According to DFT (LDA), Fe2PtNi (Pmmm) (+1.6% biaxial strain in the (010) plane, other dimensions held) has a density of states within about 0.2 eV of the Fermi level of 0.730 states/eV per atom, a mean Fermi velocity of 3.528 10⁵ m/s, a spin polarisation near the Fermi level of -38.10 % and a largest spin moment on one atom of 2.620 μB.